DFT results

Q: What does HSE06 on r2SCAN+rVV10 geometries give for a freestanding (110)-oriented tetragonal HfO2 (P42/nmc) thin film with a thickness of 6 cation layers (planes indexed using lattice constants 3.6, 3.6, 5.2 Å, after adsorption of 2 H2O on each face of the 26 Å² cell) (remark: not checked against measurements; it may have no barrier to the lower form; sensitive to the arrangement of H; only metastable; the k-mesh can miss a band edge)?
A: The ionization energy averaged over both surfaces is 6.62 eV, the mean of the top- and bottom-surface EAs is 0.70 eV and the calculated band-gap energy (counting any surface states) is 5.9 eV.

Task: estimate the r2SCAN ΔSCF on r2SCAN+rVV10 geometries result for a C atom (in C3H6O2; bonded to 2 O and C, and to C of the surface) of reacted EtCOOH (turned into C4H9O2 (with CH3 from the slab, on Si)) on amorphous SiO2 with a surface Si-CH3 density of 4.1 nm⁻² (adsorption density 0.69 nm⁻²) (remark: its lab check passed, but had no case like this; one small patch, and a learned potential made the glass; other products may be lower).
Answer: C 1s BE (vs. E_vac of the adsorbate-free surface, one-point calibration to experiment) 293.07 eV

Q: What does PBE0-D3(BJ)//ωB97X-D3(BJ) give for the gas-phase dissociative electron attachment e⁻ + RuCpCl(CO)2 → RuCp(CO)2⁻ + Cl (remark: not checked against measurements)?
A: The thermodynamic threshold energy at 0 K is 1.52 eV.

Task: estimate the scalar-relativistic MP2 result for an isolated pair of neutral Na and Si atoms (lowest electronic state found, relative to the separate atoms) (remark: not checked against measurements).
Answer: two-body interaction energy at 0.35 Å separation 1023.9 eV, two-body interaction energy at 0.4 Å separation 740.0 eV, two-body interaction energy at 0.45 Å separation 557.5 eV, two-body interaction energy at 0.5 Å separation 436.8 eV, two-body interaction energy at 0.6 Å separation 274.0 eV and two-body interaction energy at 0.7 Å separation 159.0 eV

Task: estimate the rev-vdW-DF2 result for substitutional Ta at a site 2.1 Å below the Cu(111) surface (remark: this method missed its lab check on pure metals).
Answer: formation energy of substitutional Ta on the Cu site (referenced to the elemental solids) 1.24 eV and segregation energy relative to the equivalent site 4.1 Å below the surface (negative if this site is favored) 0.04 eV

Q: What does r2SCAN+rVV10 give for CaTiO3 perovskite with 2 H_i and 1 V_Ca per 8 f.u. (most favorable arrangement found, P1 symmetry, no external stress) (remark: not checked against measurements)?
A: The O character of the VBM is 0.95 and the proportion of the conduction band edge derived from titanium states is 0.94.

Task: estimate the rev-vdW-DF2//r2SCAN+rVV10 result for the ligand transfer O* + Hhfac → O-H* + hfac*, which hands hfac to a top Sn atom (originally bonded to 5 O) on clean (110) facet of rutile-structured SnO2 (lateral cell area of 1.29 nm²) (remark: not checked against measurements; a lower path may exist; sensitive to the slab's thickness).
Answer: E_a from the adsorbed state 0.22 eV, transition-state energy relative to the separated reactants -1.02 eV, E_b,rev 1.49 eV and effective activation energy E_a,eff (largest uphill climb from any state to a later one) 0.22 eV

Task: estimate the LAK on r2SCAN geometries result for a Ga atom (bonded to 4 O; 3.71 Å from the defect) at an O vacancy holding one H (charge +1; as H on metal; the missing O was bonded to 1 In and 2 Ga; nearest metals Ga at 1.8 Å, In at 2.2 Å, Ga at 2.3 Å, Ga at 3.4 Å and Ga at 3.7 Å) in amorphous In-Ga-O with In:Ga = 1:5 (remark: such values missed their lab check; a learned potential made the glass).
Answer: C_Q(⁷¹Ga) 23.1 MHz

Q: What does r2SCAN+rVV10 give for the band of the symmetric N-H stretch of weakly hydrogen-bonded NH2 bonded to Si (one mode per cell) at the reacting site after the step N-H* + SiMe3Cl → N-SiMe3* + HCl on NH2/NH-terminated β-Si3N4(0001) (6.0 NH2 nm⁻², 6.0 NH nm⁻²) (lateral cell size 1.5 nm²) (remark: not checked against measurements; the product may have lower forms)?
A: The IR intensity per cell with the field normal to the surface is 1.3 km/mol.

Q: What does DFT-PBEsol give for WSi2 (I4/mmm) (C11b structure, in hydrostatic tension) (remark: past the first instability in r2SCAN)?
A: The σ_hyd (tensile, mean linear strain 10%) is 34.5 GPa, the σ_hyd (tensile, mean linear strain 12%) is 35.7 GPa and the σ_hyd (tensile, mean linear strain 14%) is 34.7 GPa.

Q: What does r2SCAN-D4//ωB97X-D3(BJ) give for the gas-phase dissociation SiCl3(NHMe) → SiCl2(NHMe) + Cl (remark: not checked against measurements)?
A: The BDE(0 K) is 4.61 eV.

Task: estimate the r2SCAN + T-matrix and Boltzmann transport result for a Cu_i center in zinc-blende BN (defect charge -1, conc. 1E20 cm-3, temp. 300 K, relaxation-time approx., w/o free-carrier scattering) (remark: this method missed its lab check on dopants that give free carriers; the defect's scattering is probably a little low).
Answer: phonon frequency at 50% cumulative lattice thermal conductivity 8.8 THz and phonon mean free path Λ corresponding to a normalized cumulative thermal conductivity of 50% 84 nm